formula, symmetry, functional, result
monoclinic CrTaMoO6, No. 15, HSE06, calculated smallest valence-to-conduction band separation at the same k-point 1.23 eV
orthorhombic V15Cr, No. 65, r²SCAN, shortest V–Cr distance 2.49 angstrom; shortest V–V distance 2.53 angstrom